DFT results

compound; symmetry; system; method; lattice parameter a [Å]; length of lattice vector c [Å]; average distance from the impurity site to the 4 nearest atoms [Å]; ΔV_atom/V_atom [%]
GeC; P3m1; Sb substituting for Ge (site 5 of 5), 5% Sb; r2SCAN meta-GGA; 3.250; 13.27; 2.097; 1.736